Computed values

We ran DFT (r2SCAN) on Mo diffusing by the vacancy mechanism in cubic OsAl (space group Pm-3m, #221) (Mo substituting for Os together with an Os vacancy as the initial state, whose lowest-energy solute-vacancy complex places Mo on an Al site) (remark: not checked against measurements; the host rearranges differently round the pair and the lone vacancy) and found that its vacancy–solute binding energy, positive for attraction is 0.63 eV. When Re diffusing by the vacancy mechanism in cubic RhAl (rhodium aluminide) (space group Pm-3m, #221) (Rh-site substitutional–vacancy pair, vacancy also on the Rh site) is calculated with optB86b-vdW on r²SCAN geometries (remark: not checked against measurements), the vacancy–solute binding energy, positive for attraction is -0.07 eV.